Calculated properties

niobium grain-boundary diffusion along the CSL Σ5 (210)[001] symmetric tilt boundary in face-centred cubic iridium; GGA-PBEsol (remark: the same calculation in r2SCAN missed its lab check); Q = E_f + E_m along [001] (E_f = 0 if no defect must form): 3.21 eV
hafnium grain-boundary diffusion along the CSL Σ5 (210)[001] symmetric tilt boundary in face-centred cubic rhodium; GGA-PBEsol (remark: the same calculation in r2SCAN missed its lab check; may depend on the cell's width); Q = E_f + E_m along [001] (E_f = 0 if no defect must form): 2.47 eV; activation energy difference relative to bulk diffusion, along the easiest direction: -1.40 eV; effective boundary activation energy with segregation, Q_gb + E_seg, minus the bulk activation energy (lowest-Q direction): -2.00 eV
O diffusion along the Σ9 (111)/(-1-15)[1-10] asymmetric tilt grain boundary in fcc Cu; RPBE (remark: the same calculation in r2SCAN missed its lab check); Q = E_f + E_m along [1-10] (E_f = 0 if no defect must form): 0.20 eV; Q = E_f + E_m along [11-2] (E_f = 0 if no defect must form): 1.28 eV; activation energy difference relative to bulk diffusion, along the easiest direction: -0.27 eV; effective boundary activation energy with segregation, Q_gb + E_seg, minus the bulk activation energy (lowest-Q direction): -0.99 eV
aluminum diffusion along the (10-12)[1-210] symmetric tilt grain boundary in hexagonal close-packed ruthenium; GGA-PBEsol (remark: the same calculation in r2SCAN missed its lab check); Q = E_f + E_m along [1-210] (E_f = 0 if no defect must form): 3.78 eV; Q = E_f + E_m along [10-1-1] (E_f = 0 if no defect must form): 4.20 eV
Al diffusion along the Σ7 (321)[-111] symmetric tilt grain boundary in bcc Mo; r2SCAN meta-GGA (remark: this method missed its lab check); Q = E_f + E_m along [-111] (E_f = 0 if no defect must form): 1.85 eV; Q = E_f + E_m along [1-45] (E_f = 0 if no defect must form): 3.61 eV; activation energy difference relative to bulk diffusion, along the easiest direction: -2.60 eV; effective boundary activation energy with segregation, Q_gb + E_seg, minus the bulk activation energy (lowest-Q direction): -3.00 eV